Computed values

Crystal & Symmetry & System & Method & Result \\
\hline
orthorhombic TaNbN$_{2}$ & No. 51 & - & r²SCAN & longest distance from Ta to its first shell of neighbours 2.214 Å \\
LaScTa2O8 (lanthanum scandium tantalum oxide) & Cm & +1.5% uniaxial deformation along [001] & GGA-PBEsol & longest distance from Ta to its first shell of neighbours 2.156 Å; mean transverse strain -0.298 % \\
monoclinic ZrTa$_{2}$C$_{3}$ & No. 12 & +2.25% biaxial strain parallel to (001) & GGA-PBEsol & longest distance from Ta to its first shell of neighbours 2.288 Å; strain normal to the (001) plane -1.528 % \\
orthorhombic Ta$_{2}$TiSi$_{6}$ & No. 21 & - & GGA-PBEsol & longest distance from Ta to its first shell of neighbours 2.767 Å \\
orthorhombic Ta$_{3}$Mo$_{5}$ & No. 47 & - & r²SCAN & longest distance from Ta to its first shell of neighbours 3.251 Å \\
Ta10Ge3Si3 & Fmm2 & -1% uniaxial strain along [100] & r²SCAN & longest distance from Ta to its first shell of neighbours 3.188 Å; mean transverse strain 0.290 % \\
1T'-TaTe$_{2}$ & - & -1% biaxial strain parallel to (001) & r2SCAN+D3(BJ) & longest distance from Ta to its first shell of neighbours 2.910 Å; strain normal to the (001) plane 0.408 % \\
orthorhombic Ta$_{2}$Nb$_{4}$AsP$_{5}$ & No. 44 & +3% uniaxial strain parallel to [001] & r²SCAN & longest distance from Ta to its first shell of neighbours 2.598 Å; mean transverse strain -0.744 % \\
monoclinic Li$_{5}$TaO$_{5}$ & No. 12 & +0.8% uniaxial strain parallel to [100] & GGA-PBE & longest distance from Ta to its first shell of neighbours 2.008 Å; mean transverse strain -0.131 % \\
HfTi2TaSi8 & Pm & at 2 GPa & r²SCAN & longest distance from Ta to its first shell of neighbours 2.809 Å; change in volume -1.400 % \\
orthorhombic Pb$_{2}$BiTaO$_{6}$ & No. 38 & - & GGA-PBEsol & longest distance from Ta to its first shell of neighbours 1.916 Å \\
monoclinic Bi$_{2}$TaNbO$_{8}$ & No. 6 & +3% uniaxial strain parallel to [100] & GGA-PBEsol & longest distance from Ta to its first shell of neighbours 2.104 Å; mean transverse strain -0.270 % \\
monoclinic TaRuO$_{4}$ & No. 14 & +2.4% uniaxial strain parallel to [001] & GGA-PBEsol & longest distance from Ta to its first shell of neighbours 2.029 Å; mean transverse strain -0.863 % \\
Ta2O5 & Pmmn & - & GGA-PBE & longest distance from Ta to its first shell of neighbours 2.223 Å \\
monoclinic Ta$_{3}$W$_{4}$Ag & No. 6 & under 15 GPa & GGA-PBE & longest distance from Ta to its first shell of neighbours 3.204 Å; change in volume -5.599 % \\
orthorhombic TaNb$_{4}$N$_{5}$ & No. 38 & +0.8% biaxial strain parallel to (010) & GGA-PBEsol & longest distance from Ta to its first shell of neighbours 2.217 Å; strain normal to the (010) plane -0.489 % \\